Calculated properties

crystal; space group; case; functional; remark; result
monoclinic HfO2; -; Rh-for-Hf substitution, charge -2, spin 1/2, about C1 symmetry, nucleus: O with 3 Hf at 2.10 to 2.21 Å and 1 Rh at 2.18 Å, 2.18 Å from the atom with the most spin; HSE06; -; "a_iso(¹⁷O) -17.8 MHz; ¹⁷O dipolar hyperfine coupling T (A∥ = a_iso + 2T) -2.09 MHz; oxygen-17 quadrupole coupling constant (QCC) -2.28 MHz; η_Q 0.14; spin density integrated over the atom's Voronoi cell 0.012 electrons; N_s↑ − N_s↓ in the atom's PAW sphere 0.002 electrons"
monoclinic ZrO2; P21/c; Pt on Zr's site, charge -3, spin 1/2, about C1 symmetry, nucleus: O with 2 Zr at 1.97 to 2.06 Å and 1 Pt at 2.21 Å, 2.21 Å from the atom with the most spin; DD-PBE0 on HSE06 geometries; this charge is never the stable one; "a_iso(¹⁷O) -89.9 MHz; ¹⁷O dipolar hyperfine coupling T (A∥ = a_iso + 2T) -10.6 MHz; oxygen-17 quadrupole coupling constant (QCC) -2.15 MHz; spin density integrated over the atom's Voronoi cell 0.082 electrons"
alpha-Al2O3; -; pair made of an Y-for-Al substitution and a Zr-for-Al substitution, charge -1, spin 1, about C1 symmetry, nucleus: O with 3 Al at 1.82 to 2.06 Å and 1 Y at 2.23 Å, 3.34 Å from the atom with the most spin; PBEsol on HSE06 geometries; -; "a_iso(¹⁷O) -4.12 MHz; ¹⁷O dipolar hyperfine coupling T (A∥ = a_iso + 2T) -1.51 MHz; oxygen-17 quadrupole coupling constant (QCC) 3.05 MHz; spin density integrated over the atom's Voronoi cell 0.042 electrons"
HfZrO4; Pc; Ga on Hf's site next to Si on Hf's site, polar orthorhombic phase, Hf and Zr in alternate (001) planes, charge 0, spin 1/2, about C1 symmetry, nucleus: O with 1 Ga at 1.89 Å, 1 Zr at 2.15 Å and 1 Hf at 2.22 Å, 2.99 Å from the atom with the most spin; r²SCAN on HSE06 geometries; "a lower, rearranged state exists; in a test radical the isotropic part was over 25% off the all-electron value"; "a_iso(¹⁷O) -4.51 MHz; ¹⁷O dipolar hyperfine coupling T (A∥ = a_iso + 2T) -3.85 MHz"